DFT results

compound & space group & system & theory & remark & result & measured \\
\hline
La2RhCoZn2 & Pnma & - & PBE & - & largest spin moment on one atom 0.000 μB & - \\
NaCl-type HfC & - & - & PBE & without LO-TO splitting & highest zone-center phonon frequency 433 cm-1 & - \\
ordered W0.75Mo0.25B2 & P3m1 & uniaxially strained by -1.6% along [0001] & PBE & - & volume 9 Å³/atom & - \\
BaCl2 & P-3m1 & - & PBE+D3(BJ) & without LO-TO splitting & highest zone-center phonon frequency 153 cm-1 & - \\
R8 Ge & - & - & r2SCAN & - & density of states within about 0.2 eV of the Fermi level 0.083 states/eV per atom & - \\
zinc-blende InP & - & (001)-plane biaxial strain: +2% & PBE & - & calculated band gap 0.2 eV & unstrained InP (sphalerite, F-43m): band gap 1.3 eV \\
SnSi2GeO8 & P-1 & - & PBE0 & - & calculated smallest direct gap 5.271 eV & - \\
Au2CuAl & P-6m2 & at 4 gigapascals & rev-vdW-DF2 & - & calculated band gap 0.0 eV & - \\
ordered HgS0.5Te0.5 & Pmmn & - & PBEsol & - & density of states within about 0.2 eV of the Fermi level 0.433 states/eV per atom & - \\
SiGe5 & I-4m2 & at 3 gigapascals & PBEsol & - & change in volume -3.676 % & - \\
HfP2S6 & Fdd2 & +1% biaxial strain in the (001) plane & r2SCAN & - & longest distance from S to its first shell of neighbours 2.032 Å; strain normal to the (001) plane -0.378 % & - \\
Sr2TiRuO6 & I4/m & on the lattice of Sr2HfRuO6 & r2SCAN+rVV10 & - & net magnetic moment 0.2 μB/atom & - \\
Sr2ZrNbO6 & P4/mmm & at 8 gigapascals & LAK & - & density of states within about 0.2 eV of the Fermi level 0.226 states/eV per atom & - \\
SnGeSeTe & P4mm & - & PBE & - & formation energy -0.3 eV/atom & - \\
SrMn2Si2 & P4mm & - & PBEsol & - & net magnetic moment 0.9 μB/atom & - \\
ordered Zr0.5Ti0.5Si & Pmc2_1 & - & PBE & - & density of states within about 0.2 eV of the Fermi level 0.307 states/eV per atom & - \\
spinel CdIn2O4 & - & cell parameters taken from ZnIn2O4 & PET-MAD-S 1.6 (machine-learned potential) & - & longitudinal speed of sound in a polycrystal 5.817 km/s; transverse speed of sound in a polycrystal 1.931 km/s; elastic Debye temperature 280.6 K & - \\
CeOTe & P3m1 & (11-20)-plane biaxial strain: -0.8% & PET-OMat-S (machine-learned potential) & - & volume 25 Å³/atom & - \\
K2S & Fm-3m & - & PET-OMat-S (machine-learned potential) & - & bulk modulus 20 GPa & - \\
HfTaGe2Si2 & C2 & - & PBE & - & formation energy -0.4 eV/atom & - \\
Hf2CuAl & P3m1 & - & SevenNet-0 (machine-learned potential) & - & bulk modulus 79 GPa & - \\
Ti3Pb & P6_3/mmc & (0001)-plane biaxial strain: +3.6% & EAM (force field) & - & energy relative to the unstrained cell 12.59 meV/atom; mean in-plane stress, positive in tension 2.261 GPa & - \\
TiO2 & P42/nmc & at 8 GPa & LDA & without LO-TO splitting & highest zone-center phonon frequency 746 cm-1 & TiO2 (rutile, P42/mnm) at ambient pressure: highest zone-centre phonon 826 cm⁻¹ (single crystal, B2g mode) \\
NiPt & R-3m & - & r2SCAN & - & volume 13 Å³/atom & - \\
Pt2Ni2SiGe3 & Pm & - & PBEsol & - & shortest distance from Ge to its first shell of neighbours 2.315 Å; longest distance from Ge to its first shell of neighbours 2.779 Å & - \\
CsSnIBr2 perovskite & P4/mmm & +2% [110] uniaxial strain, lateral dimensions fixed & PBE & - & energy relative to the unstrained cell 1.581 meV/atom; uniaxial stress, positive in tension 0.588 GPa & - \\
ordered In0.5Al0.5P & P-4m2 & (001)-plane biaxial strain: -1% & PET-OMAD-S (machine-learned potential) & - & energy relative to the unstrained cell 1.447 meV/atom; mean in-plane stress, positive in tension -1.024 GPa & - \\
Hf3CN2 & I4/mmm & - & revPBE & - & density of states within about 0.2 eV of the Fermi level 0.238 states/eV per atom & - \\
LiNb2O5 & Cmmm & +2.25% uniaxial strain along [010], other dimensions held & r2SCAN & - & density of states within about 0.2 eV of the Fermi level 0.228 states/eV per atom; energy relative to the unstrained cell 5.536 meV/atom; uniaxial stress, positive in tension 6.196 GPa & - \\
B19 WIr & - & sheared by +3.38% between the [001] and [010] axes & r2SCAN & - & mean distance to the nearest neighbour 2.721 Å; shortest distance from W to its first shell of neighbours 2.721 Å; longest distance from W to its first shell of neighbours 2.848 Å & - \\
AcN & P63mc & -0.75% biaxial strain in the (0001) plane & PBEsol & without LO-TO splitting & highest zone-center phonon frequency 394 cm-1 & - \\
WN & P-6m2 & cell parameters taken from NbN & LDA & - & calculated band gap 0.0 eV & - \\